{"formula": "InGaZnO4 with an amorphous structure", "case": "Ga atom (neighbours O at 1.90, 1.91 and 2.01 Å; nearest metal Ga at 2.71 Å; 3.34 Å from the defect) with the most spin in its sphere at an O vacancy (charge +1; the missing O was bonded to 2 Ga and 1 Zn; nearest metals Ga at 1.1 Å, Zn at 2.1 Å, Ga at 2.8 Å, Ga at 3.0 Å and Ga at 3.2 Å)", "xc": "r2SCAN", "remark": "not checked against measurements; a learned potential made the glass; this method's Ga and In couplings were 30 to 70% too small in two measured radicals; the isotropic part lacks core polarization; this form is never the stable one in HSE06", "isotropic ⁶⁹Ga hyperfine coupling [MHz]": 4466, "principal ⁶⁹Ga hyperfine value (smallest in size) [MHz]": 4389, "principal ⁶⁹Ga hyperfine value (middle in size) [MHz]": 4392, "principal ⁶⁹Ga hyperfine value (largest in size) [MHz]": 4617}
{"formula": "a-SiO2 with 4.1 F atoms/nm²", "case": "etch step (*O)2SiF2 + FNO(g) → (*O)SiF3 + *ONO (FNO breaking the Si-O back bond), cleavage of the 1.61 Å bond of the Si initially coordinated by F at 1.56 and 1.58 Å and O at 1.60 and 1.61 Å, cell area 1.45 nm²", "xc": "transition-state theory on HSE06-D3(BJ)//r2SCAN+rVV10 with a CCSD(T) cluster correction", "remark": "r2SCAN+rVV10 missed its lab check on barriers; a lower path may exist; one patch of a glass that a learned potential made; one site of one small amorphous model; the surface is metastable, as it has a lower form", "log10 of the rate of crossing the barrier in s⁻¹ (from the gas at 1 Torr, per free site, 25 °C)": -2.2, "log10 of the rate of crossing the barrier in s⁻¹ (from the gas at 1 Torr, per free site, 250 °C)": -0.8, "log10 of the rate of crossing the barrier in s⁻¹ (from the gas at 1 Torr, per free site, 600 °C)": 0.1, "log10 of the rate constant of crossing the barrier in s⁻¹ (from the adsorbed state, 25 °C)": 4.2, "log10 of the rate constant of crossing the barrier in s⁻¹ (from the adsorbed state, 250 °C)": 7.1, "log10 of the rate constant of crossing the barrier in s⁻¹ (from the adsorbed state, 600 °C)": 8.6}
{"formula": "monoclinic hafnium(IV) oxide", "case": "magnesium substituting for hafnium adjacent to an oxygen-site vacancy, charge state -2, at the O site coordinated by 4 Hf at 2.14–2.25 Å", "xc": "r2SCAN", "remark": "such values missed their lab check", "initial-state O 1s binding-energy shift from the perfect crystal (one atom 3.1 Å from the defect's centre, the 2nd highest in value of 3 sorts there) [eV]": -0.88, "initial-state O 1s binding-energy shift from the perfect crystal (one atom 3.1 Å from the defect's centre, the highest in value of 3 sorts there) [eV]": -0.41, "initial-state O 1s binding-energy shift from the perfect crystal (mean over 2 atoms 3.4 Å from the defect's centre) [eV]": -0.21, "initial-state O 1s binding-energy shift from the perfect crystal (one atom 4.2 Å from the defect's centre) [eV]": -0.39}
{"formula": "reaction Ru(cod)(CO)3(g) + 2 CH3OH(g) → Ru(s) + 4 C2H4(g) + 2 HCHO(g) + 3 CO(g)", "case": "cod: 1,5-cyclooctadiene", "xc": "rev-vdW-DF2", "remark": "this method missed its lab check, putting depositions too far uphill", "electronic reaction energy [eV]": 6.12, "reaction free energy with each gas at 1 bar (200 °C) [eV]": 0.86, "reaction free energy with each gas at 1 bar (300 °C) [eV]": -0.10, "reaction free energy with each gas at 1 bar (400 °C) [eV]": -1.05}